Simulation summary

| Formula | Space group | Case | Theory | Result |
|---|---|---|---|---|
| Cd4Te3Se | P-43m | - | PBE | calculated Eg 0.48 eV |
| BiGaPSb | Pmm2 | - | PBEsol | cell volume per atom 26.8 Å³ per atom |
| BiNbTe4 | Imma | +0.5% biaxial strain in the (010) plane | PET-OMAD-S (machine-learned potential) | cell volume per atom 32.4 Å³ per atom |
| Co3Cu3Sn2 | R3m | on the lattice of Co3Au3Sn2 | LDA | average nearest-neighbor distance 2.499 Å; first-shell ⟨d⟩ at the Cu site 2.715 Å |